Computed values

[r²SCAN] ScAs on AlAs(110): energy per unit interface area = 0.73 J/m²
[r2SCAN+rVV10] Al3Sc (111) on top of TiSi2 (111) (C49 type): interfacial work of separation = 2.19 J/m², adhesion work (no more than twice the surface energy of the metal) = 2.19 J/m², θ_c = 63 degrees, interfacial separation = 1.85 angstrom
[HSE06 + spin-orbit coupling] junction between HgxMg1−xS (x = 0.4375) and Al0.1875Ga0.8125P0.5625Sb0.4375, pseudomorphic on Hg0.4375Mg0.5625S(110): valence band offset ΔE_v (positive if lower in Al0.1875Ga0.8125P0.5625Sb0.4375) = -1.642 eV, calculated band gap of Hg0.4375Mg0.5625S = 2.231 eV
[r2SCAN+rVV10] P3112 V6C5(0001) on P63/mmc Al5C3N(0001) (remark: this method failed a lab check: work of separation): interfacial work of separation = 2.16 J/m²
[r2SCAN with HSE06 band edges] LaS/SiGe (001) (remark: this method failed its lab check): electron Schottky barrier = 0.61 eV, hole Schottky barrier = 0.43 eV
[r²SCAN] Bi-doped Ti5Si3(10-11)/Si(001) interface (Bi on Si site), 1.69×10¹⁴ atoms/cm² (remark: another sort of site lies lower; the contact is strongly strained; a lone dopant may differ; an idealized interface; this method failed its lab check): substitutional impurity energy on the titanium site in the bulk region of Ti5Si3, referenced to the principal interface site = 1.03 eV, substitutional impurity energy on the silicon site in the bulk region of Ti5Si3, referenced to the principal interface site = 1.34 eV
[r2SCAN with HSE06 band edges] NbB/AlGaN2 (000-1) (remark: this method failed its lab check): electron Schottky barrier = 0.92 eV, hole Schottky barrier = 3.27 eV
[r2SCAN+rVV10] hexagonal NbN (10-10) deposited on CuAlTe2 (110) (remark: this method failed a lab check: work of separation): interfacial work of separation = 0.68 J/m²